Simulation summary

r2SCAN + T-matrix and Boltzmann transport predicts that a substitutional vanadium atom in elemental silicon (charge -1, 2 unpaired electrons, no free-carrier scattering, 1e20 defects/cm³) (remark: this method missed its lab check on dopants that give free carriers; leaves out scattering by the defect's spin or reorientation) has a LTC at 300 K with a 20 nm boundary MFP of 13.0 W/(m K), a LTC at 300 K with a 100 nm boundary MFP of 25.0 W/(m K) and a LTC at 300 K with a 1000 nm boundary MFP of 42.0 W/(m K).
r2SCAN + T-matrix and Boltzmann transport gives the point defect Ta_Al in zinc-blende aluminum monophosphide [F-43m, #216] (neutral, 2 unpaired electrons) (remark: this method missed its lab check; leaves out scattering by the defect's spin or reorientation) a lattice thermal conductivity at 300 K for a defect concentration of 1 × 10¹⁷ cm⁻³ of 105 W/(m K), a lattice thermal conductivity κL (300 K, 1e18 defects/cm³) of 97.8 W/(m K), a phononic thermal conductivity at 300 K with 1 × 10¹⁹ defects per cubic centimetre of 77.2 W/(m K), a lattice contribution to the thermal conductivity at 300 K with 1 × 10²⁰ defects per cm³ of 38.8 W/(m K) and a lattice thermal conductivity (LTC) with 1 × 10^21 defects/cm^3 at T = 300 K of 11.3 W/(m K).
PBEsol (partly with r2SCAN force constants) + T-matrix and Boltzmann transport gives the point defect Zn_i in bixbyite diindium trioxide (charge +2, no free-carrier scattering, 1e20 defects/cm³) (remark: the same calculation in r2SCAN missed its lab check on dopants that give free carriers; the defect's scattering is probably a little low) a lattice thermal conductivity at 300 K with defect scattering from force-constant changes only (defect mass neglected) of 9.03 W/(m K).
HSE06 (partly with r2SCAN force constants) + T-matrix and Boltzmann transport predicts that the point defect Cu_i in aluminium arsenide (charge +1, no free-carrier scattering) (remark: the same calculation in r2SCAN missed its lab check on dopants that give free carriers; the defect's scattering is probably a little low) has a lattice thermal conductivity at 300 K for a defect concentration of 1 × 10¹⁷ cm⁻³ of 99.6 W/(m K), a lattice thermal conductivity κL (300 K, 1e18 defects/cm³) of 95.3 W/(m K), a phononic thermal conductivity at 300 K with 1 × 10¹⁹ defects per cubic centimetre of 73.7 W/(m K), a lattice contribution to the thermal conductivity at 300 K with 1 × 10²⁰ defects per cm³ of 34.1 W/(m K) and a lattice thermal conductivity (LTC) with 1 × 10^21 defects/cm^3 at T = 300 K of 13.1 W/(m K).